{"formula": "TiNbAl3Pt3", "sg": "Pmm2", "xc": "PET-OMAD-S (machine-learned potential)", "transverse speed of sound in a polycrystal [km/s]": 2.626, "elastic Debye temperature [K]": 351.9}
{"formula": "SnI2O6F2", "case": "2D form", "xc": "GGA-PBEsol", "calculated widest gap near the Fermi level [eV]": 3.427, "calculated gap between filled and empty levels [eV]": 3.427}
{"formula": "Ti2TaNbCo12", "sg": "P4/mmm", "case": "Mn substituting for Ti, 1 in 4", "xc": "r²SCAN", "density of states within about 0.4 eV of the Fermi level [states/eV per atom]": 0.960}
{"formula": "NaBGeO4", "sg": "I-4", "case": "(100) surface, 7.2 Å film", "xc": "HSE", "ionization energy [eV]": 6.1}